Formula & Symmetry & Case & Theory & Remark & Result \\
\hline
2H-tungsten disulfide & P6_3/mmc, no. 194 & N at an interstitial site & HSE & - & emission bandwidth at 300 K for electron capture by a center of charge 0 0.20 eV \\
Cu3Si & Pm-3m & (100) surface, ending in 2 Cu over CuSi & r²SCAN & - & work function Φ 4.63 eV \\
ordered Hf0.5Zr0.5O2 & P2_1, no. 4 & O vacancy, 2a site at (0.43, 0.14, 0.37) & r2SCAN with HSE06 band edges & further charges may be stable & (-/2-) defect level above the top of the valence band 4.98 eV; (-/2-) defect level below the bottom of the conduction band 0.72 eV \\
C12H10Cl3N2Sb & P-1, no. 2 & (1-11) surface plane, top layer H (out of CH2), then HCl, H, H, a half-occupied layer of C4H2, C2Cl, CH (out of CH2) and C, from the bulk band edges & r2SCAN+rVV10 & - & electron affinity (EA) 3.62 eV \\